With r²SCAN, we obtain for an O atom (bonded to 3 In and 1 Zn; 2.86 Å from the defect) at interstitial H (charge -1; as H on metal; nearest metals Ga at 1.8 Å, In at 1.8 Å, Zn at 2.9 Å, In at 3.0 Å and In at 3.3 Å) in a-In–Ga–Zn–O with cation ratio In:Ga:Zn = 3:1:2 (remark: such values missed their lab check; a learned potential made the glass; usually not the lowest form at this charge) a ¹⁷O quadrupolar coupling constant C_Q of 1.50 MHz and a quadrupolar asymmetry of 0.49. Calculations on an O atom (bonded to 3 In and 1 Zn at 2.09 to 2.15 Å) in a-In–Ga–Zn–O with cation ratio In:Ga:Zn = 2:2:1 (melt-quench model no. 2, without defects) with HSE06 on r2SCAN geometries (remark: such values missed their lab check; a learned potential made the glass) yield a ¹⁷O quadrupolar coupling constant C_Q of -2.06 MHz.